{"compound": "β-Si3N4(0001) functionalized with 6.0 NH2 and 6.0 NH per square nanometer", "system": "reaction N-Ti(NMe2)3* + N2H4 → N-Ti(NMe2)2(NHNH2)* + HNMe2 (co-reactant's ligand exchange; following N-H* + Ti(NMe2)4 → N-Ti(NMe2)3* + HNMe2; the grafted Ti is bonded to one NH of the surface), 1.50 nm² cell", "method": "transition-state theory on RPBE//r2SCAN+rVV10", "remark": "r2SCAN+rVV10 missed its lab check on barriers", "lg(r/s⁻¹) per vacant site for reaction from the gas phase at 100 °C and 1 Torr": -11.5, "lg(r/s⁻¹) per vacant site for reaction from the gas phase at 200 °C and 1 Torr": -8.7, "lg(r/s⁻¹) per vacant site for reaction from the gas phase at 300 °C and 1 Torr": -6.8, "lg(r/s⁻¹) per vacant site for reaction from the gas phase at 400 °C and 1 Torr": -5.4}
{"compound": "adsorbate-free Cu (111) facet", "system": "C atom (bonded to N and 3 C) of intact adsorbed tBuNH2, coverage 1.14 per nm²", "method": "r2SCAN on r2SCAN+rVV10 geometries", "initial-state Bader charge of C (no core hole) [e]": 0.38}
{"compound": "clean GaN(10-10) surface", "system": "ordered monolayer of the sulfonic acid C8H18O3S (R-SO3H → RSO3* + H*, R = octyl, H* on a surface anion)", "method": "r2SCAN+rVV10 on rev-vdW-DF2 geometries", "remark": "this kind of calculation missed its lab check", "most favourable monolayer density in terms of energy per molecule (of 2.43, 3.04 and 4.06) [molecules/nm²]": 3.04}
{"compound": "monoclinic indium gallium zinc oxide (InGaZnO4)", "space_group": "#10", "system": "F interstitial complexed with a Li-on-Zn substitution (F_i–Li_Zn), Ga and Zn ordered in rows, charge -1, spin 1/2, about C1 symmetry, nucleus: Ga with 1 F at 1.87 Å and 5 O at 1.90 to 2.14 Å, 2.14 Å from the atom with the most spin", "method": "PBEsol on HSE06 geometries", "remark": "the isotropic part lacks core polarization", "⁶⁹Ga isotropic hyperfine coupling [MHz]": -36.4, "Ga-69 dipolar hyperfine constant A_dip (A∥ = A_iso + 2A_dip) [MHz]": 0.65}
{"compound": "bare monoclinic ZrO2(-111)", "system": "surface O atom (bonded to 3 Zr, and to O of the adsorbate; 0.6 Å below the adsorbate-free surface's top heavy atom) beside adsorbed atomic O, coverage 0.75 per nm²", "method": "r2SCAN ΔSCF on r2SCAN+rVV10 geometries", "remark": "its lab check passed, but had no case like this", "initial-state term of ΔE_B(O 1s) relative to the substrate line [eV]": 2.01}
{"compound": "alpha-quartz silicon dioxide", "space_group": "#154", "system": "Cu interstitial complexed with a S-on-O substitution (Cu_i–S_O), charge 0, spin 1/2, about C1 symmetry, nucleus: O with 2 Si at 1.61 to 1.66 Å, 2.86 Å from the atom with the most spin", "method": "DD-PBE0 on HSE06 geometries", "remark": "this charge is never the stable one", "a_iso(¹⁷O) [MHz]": -77.6, "anisotropic ¹⁷O hyperfine coupling constant b (A∥ = a + 2b) [MHz]": -17.9, "quadrupolar coupling constant χ of oxygen-17 [MHz]": -4.43, "Voronoi atomic spin population ρ [electrons]": 0.110}
{"compound": "cubic ordered In0.25Al0.75P", "space_group": "#215", "system": "Cu-on-Al substitution (Cu_Al), an ordered alloy", "method": "DD-RSH-CAM", "remark": "this method missed its lab check on levels", "E_ZPL (electron capture, initial charge -1) [eV]": 0.69, "reorganization energy for electron capture by the q = -1 defect [eV]": 0.15, "mean phonon energy E_ph for capture of an electron by the -1 charge state [meV]": 33, "Huang–Rhys factor S (lower bound, electron capture, q = -1)": 4.6, "classical barrier for electron capture by multiphonon emission at a center of charge -1 [eV]": 0.46, "vertical emission energy for radiative electron capture by the -1 state [eV]": 0.53}
{"compound": "pristine C54 TiSi2(001)", "system": "C atom (bonded to 3 H and N; C-N 1.44 Å) of intact adsorbed SiH(NMe2)3, coverage 0.64 per nm²", "method": "r2SCAN ΔSCF on r2SCAN+rVV10 geometries", "remark": "its lab check passed, but had no case like this; the thin slab distorts; the surface is metastable, as it has a lower form", "binding energy of the C 1s photoemission line (zero at the Fermi level, calibrated using one measured line) [eV]": 286.34}
{"compound": "reaction Mo((CH3)3CN)2(N(CH3)2)2* → Mo(CH3C(CH2)(CH3)N)((CH3)3CN)(N(CH3)2)2* + H* on Si-terminated Mo5Si3(110)", "method": "harmonic transition-state theory on rev-vdW-DF2", "remark": "this method missed its lab check on barriers; the barrier may be too low, as DFT didn't follow the whole path", "log10 of the forward rate constant in s⁻¹ at 200 °C": 2.3, "log10 of the forward rate constant in s⁻¹ at 300 °C": 4.1, "log10 of the forward rate constant in s⁻¹ at 400 °C": 5.3, "log10 of the site-normalized backward rate constant in s⁻¹ at unit coverages, 300 °C": 2.1, "log10 of the reaction probability per gas-surface collision at 300 °C": -0.2}
{"compound": "cleavage of the Si–O bond by aqueous OH⁻ in the Si(OSiH3)F2-OSiH3 cluster model of SiO2", "system": "6 further explicit waters, etchant at 1 mol/L, associative path", "method": "ωB97M-V/C-PCM//B3LYP-D4", "remark": "this method missed its lab check", "Gibbs free energy of association of the separated reactants into the reactant complex at 25 °C [kJ mol⁻¹]": 37.2, "activation free energy ΔG‡ from the isolated reactants to TS1 at 25 °C (H transfer with formation of the Si-O bond) [kJ mol⁻¹]": 41.2, "Gibbs free energy of the first intermediate (adduct) relative to the separated reactants at 25 °C [kJ mol⁻¹]": -48.4, "Gibbs energy of the Si–O bond-forming transition state (TS2) at 25 °C measured from the reactants at infinite separation [kJ mol⁻¹]": -8.8, "Gibbs energy ΔG of the 2nd intermediate (addition complex) relative to the infinitely separated reactants at 25 °C [kJ mol⁻¹]": -13.7, "ΔG‡ of TS3 (step with 2 H transfers) with respect to the separated reactants at 25 °C [kJ mol⁻¹]": 21.9}
{"compound": "fluorinated α-Al2O3(0001), θ(F) = 15.3 nm⁻²", "system": "ligand transfer F* + AlCl(CH3)2 → CH3* + AlFCl(CH3), which hands CH3 to a top Al atom (originally bonded to 3 O and 3 F; already with 1 CH3 in place of as many F), 1.37 nm² cell", "method": "rev-vdW-DF2//r2SCAN+rVV10", "remark": "r2SCAN+rVV10 missed its lab check on barriers; a lower path may exist; a surface atom is also pulled from its site; other bonds change too", "activation energy from the adsorbed state [eV]": 1.63, "energy of the TS referenced to the separated reactants [eV]": 1.24, "activation energy of the reverse reaction, measured from the adsorbed products [eV]": 0.96}
{"compound": "the first intermediate in the aqueous cleavage of the Sn-O bond of SnF3-OSi(OH)3 (a cluster model of a silicate of Sn) by HF with H3O⁺", "system": "3 further explicit waters, etchant at 1 mol/L, its parts already together, a path on which the metal first binds the new group; at this point: with the bond whole and a new group other than water on the metal", "method": "ωB97M-V/SMD//B3LYP-D4", "Wiberg bond order between the central Sn and the leaving O": 0.54, "q_IAO(central Sn) [e]": 2.13, "IAO atomic charge on the departing O atom [e]": -1.04}
{"compound": "amorphous gallium zinc oxide with an atomic Ga:Zn ratio of 2:1", "system": "O atom (neighbours Ga at 1.80 Å (which has 4 O), Ga at 1.81 Å (4 O), Zn at 1.94 Å (4 O); 2.79 Å from the defect) at an O vacancy (charge +2; the missing O was bonded to 2 Ga and 1 Zn; nearest metals Zn at 2.2 Å, Ga at 2.7 Å, Ga at 3.3 Å, Ga at 3.5 Å and Zn at 3.5 Å), 1 eV broadening, energy scale calibrated to ZnO's measured peak", "method": "LAK with a full core hole on r2SCAN geometries", "remark": "such values missed their lab check; a learned potential made the glass", "rising-edge energy at 0.25 Mb in the O K-edge absorption spectrum [eV]": 532.76, "center of mass of the O K-edge XAS spectrum between 528 and 548 eV [eV]": 538.86, "oxygen K-edge absorption peak energy (1st of 3 peaks) [eV]": 534.8, "photon energy of O K-edge absorption peak 2 of 3 [eV]": 537.8, "O K-edge absorption peak energy (3rd of 3 peaks) [eV]": 542.4}
{"compound": "CoFe", "space_group": "Pm-3m", "system": "in tension along [100], other stresses relaxed", "method": "RPBE", "remark": "the same calculation in PBEsol missed its lab check; the functionals may not fail in the same way", "theoretical tensile strength, taken at the first true-stress peak [GPa]": 12.0}
{"compound": "bare (110)-oriented Mo", "system": "band of the bend of CH bonded to two C and Ru (mixed with the C-C stretch of CH bonded to two C and Ru; the 4th highest in wavenumber of 6 such; 2 modes per cell) at the reacting site after the step RuCp2 → Ru(C5H5)* + C5H5*, 1.1 nm² cell", "method": "rev-vdW-DF2", "remark": "not checked against measurements; the product may have lower forms", "out-of-plane IR intensity per cell [km/mol]": 0.0}
{"compound": "amorphous In-Zn oxide (In:Zn = 5:1)", "system": "O atom (bonded to 4 In at 2.10 to 2.24 Å), defect-free, quenched sample 7", "method": "LAK on r2SCAN geometries", "remark": "such values missed their lab check; a learned potential made the glass", "¹⁷O quadrupole coupling C_Q (eQV_zz/h) [MHz]": -1.97}
{"compound": "wurtzite aluminium nitride", "space_group": "#186", "system": "N monovacancy complexed with a Mg-on-Al substitution (V_N–Mg_Al), charge -1, spin 1/2, about Cs symmetry, nucleus: N with 4 Al at 1.87 to 1.91 Å, 4.87 Å from the atom with the most spin, mean of 2 alike", "method": "r2SCAN on HSE06 geometries", "¹⁴N quadrupole coupling constant e²qQ/h [MHz]": -0.09, "Voronoi atomic spin population ρ [electrons]": 0.048}
{"compound": "a-In–Ga–Zn–O with cation ratio In:Ga:Zn = 4:1:1", "system": "O atom (bonded to 4 In at 2.05 to 2.51 Å), defect-free, quenched sample 7", "method": "LAK on r2SCAN geometries", "remark": "such values missed their lab check; a learned potential made the glass", "¹⁷O quadrupole coupling C_Q (eQV_zz/h) [MHz]": 2.42}
{"compound": "gaseous HfBr3", "system": "name: hafnium tribromide", "method": "binary-encounter-Bethe (BEB) theory on G0W0 levels//ωB97X-D3(BJ)", "remark": "not checked against measurements", "Maxwellian EII rate coefficient at kT_e = 2 eV [m³/s]": 7e-16, "Maxwellian EII rate coefficient at kT_e = 3 eV [m³/s]": 5.2e-15, "Maxwellian EII rate coefficient at kT_e = 5 eV [m³/s]": 3.1e-14, "Maxwellian EII rate coefficient at kT_e = 10 eV [m³/s]": 1.4e-13}
{"compound": "the reaction NiF2* → NiF* + F* on Ni/Si-terminated NiSi(010) (axes b < a < c)", "method": "r2SCAN+rVV10//rev-vdW-DF2", "remark": "the same calculation in rev-vdW-DF2 missed its lab check", "forward activation barrier from the adsorbed reactant [eV]": 0.10}
{"compound": "Al(CH2CHCH2)I adsorbed on Al-terminated NiAl(100)", "method": "r2SCAN+rVV10//rev-vdW-DF2", "remark": "the same calculation in rev-vdW-DF2 missed its lab check", "formation energy taking Al(s), CH4(g), HI(g) and H2(g) as the reference states [eV]": 0.06}
{"compound": "a 2-atom Fe cluster on monolayer WS2", "system": "unreacted with the surface", "method": "r2SCAN+rVV10", "remark": "this method missed its lab check; rests on an intact structure that is metastable against reacting with the surface", "heaped or upright minus flat-lying energy difference [eV]": 0.15}
{"compound": "amorphous In-Ga-Zn oxide (In:Ga:Zn = 2:1:2)", "system": "In atom (bonded to 5 O; to 6 O without the defect; 2.80 Å from the defect) at an O vacancy (charge +2; the missing O was bonded to 2 In, 1 Ga and 1 Zn; nearest metals Ga at 1.6 Å, Zn at 2.1 Å, In at 2.6 Å, In at 2.8 Å and Zn at 3.4 Å)", "method": "r2SCAN", "remark": "not checked against measurements; a learned potential made the glass; without the cell's charged background, about 0.2 eV higher per unit of positive charge; with the core hole its sign may differ", "initial-state In 1s core-level binding energy shift relative to the In average in the defect-free film [eV]": 0.11, "initial-state In 1s core-level binding energy shift relative to the same atom in the defect-free structure [eV]": 0.37}
{"compound": "amorphous gallium zinc oxide with an atomic Ga:Zn ratio of 1:2", "system": "O atom (bonded to 4 Zn; 3.02 Å from the defect) at an O vacancy (charge +2; the missing O was bonded to 1 Ga and 2 Zn; nearest metals Ga at 1.9 Å, Zn at 2.6 Å, Zn at 3.0 Å, Ga at 3.0 Å and Zn at 3.6 Å)", "method": "r2SCAN", "remark": "not checked against measurements; a learned potential made the glass; without the cell's charged background, about 0.2 eV higher per unit of positive charge; with the core hole its sign may differ", "initial-state O 1s core-level binding energy shift relative to the O average in the defect-free film [eV]": -0.13, "initial-state O 1s core-level binding energy shift relative to the same atom in the defect-free structure [eV]": 0.09}